Simulation summary

Within r²SCAN, a (1 1 2)-oriented surface of orthorhombic In2 Ni1 Y1 [Cmcm, #63] (non-spin-polarized) is found to have a γ_surf of 1.13 J m-2.